{"formula": "BiOI", "case": "atomically thin sheet, uniaxial strain εxx = +1%, x ∥ shortest lattice vector", "xc": "PBE0@PBE", "VBM depth below vacuum [eV]": 7.20}
{"formula": "HfSSe", "case": "atomically thin sheet", "xc": "PBE", "VBM depth below vacuum [eV]": 5.81}
{"formula": "GaTe", "case": "atomically thin sheet, +2% in-plane uniaxial strain perpendicular to the shortest lattice vector", "xc": "PBE+D3(BJ)", "VBM depth below vacuum [eV]": 5.28}
{"formula": "Hf2TiS3Se3", "case": "atomically thin sheet, +2% equibiaxial in-plane strain", "xc": "HSE06", "remark": "doubtful", "VBM depth below vacuum [eV]": 6.34}
{"formula": "PbSe", "case": "atomically thin sheet", "xc": "HSE03", "VBM depth below vacuum [eV]": 4.57}
{"formula": "ZrSnS2Se2", "case": "atomically thin sheet, -1% equibiaxial in-plane strain", "xc": "r2SCAN", "VBM depth below vacuum [eV]": 6.47}
{"formula": "SnSO4", "case": "atomically thin sheet, +1% equibiaxial in-plane strain", "xc": "HSE06@PBE", "VBM depth below vacuum [eV]": 8.67}
{"formula": "BiScTe3", "case": "atomically thin sheet", "xc": "LDA", "VBM depth below vacuum [eV]": 4.68}